Computed values

At the r2SCAN with HSE06 band edges level, Nᵢ in BeCN₂ (space group I4̄m2) shows a ZPL of the conduction-band-to-defect transition (initial charge state 0) of 3.13 eV, a Franck–Condon relaxation energy on electron trapping by the 0 charge state of 0.71 eV, a mean phonon energy ħω for electron capture at q = 0 of 129 meV, a classical electron capture barrier for charge state 0 of 2.06 eV, an emission peak energy for radiative electron capture in charge state 0 of 2.42 eV and a PL band width W(300 K) for electron capture by the 0 state of 0.72 eV. According to r2SCAN with HSE06 band edges, Zr(La) in lanthanum thulium oxide (LaTmO₃) (space group Pnma) has a ZPL energy for hole capture by the 0 charge state of 4.94 eV, a structural relaxation energy after a defect of charge 0 captures a hole of 1.15 eV, a mean phonon energy ħω for hole capture at q = 0 of 56 meV, a Huang–Rhys factor S (lower bound, hole capture, q = 0) of 20.7, a classical barrier for nonradiative hole capture in charge state 0 of 3.13 eV and an emission peak energy for radiative hole capture in charge state 0 of 3.79 eV. At the HSE06 level, AsFeS (1 0 0) (space group P2₁/c) (terminated by As over Fe, from the bulk band edges) shows a valence band maximum below the vacuum level of 5.5 eV. According to r2SCAN with HSE06 band edges, Co(Ru) in sodium yttrium ruthenium hydride (NaYRuH₆) (space group F4̄3m) (optimal growth conditions for forming the defect) (remark: further charges may be stable) has a midgap formation energy of 0.07 eV.